At the r2SCAN+rVV10 level, an m-HfO2 (-111) slab in vacuum (P21/c, 6 cation layers) (with 2 H2O taken up on each face, doped with 1 La for Hf and 1 interstitial H per 44 Å² cell, dopants in the second cation layer) (remark: this method missed its lab check) shows a ΔE_seg referenced to the film's central layers (negative if exothermic) of -0.011 eV per La.
At the r2SCAN on r2SCAN+rVV10 geometries level, a free-standing Hf0.5Zr0.5O2 slab (parent phase: polar orthorhombic Pca21, orientation: (111), cation layers: 6) (polar axis c, Hf and Zr in alternate planes, with 1 × (OH⁻ added on the positive face and H⁺ added on the negative face), doped with 1 La for Hf and 1 interstitial H per 45 Å² cell, dopants in the outermost cation layer at the polarization's negative face) (remark: the same calculation in r2SCAN+rVV10 missed its lab check) shows a ΔE_seg referenced to the film's central layers (negative if exothermic) of -2.291 eV per La.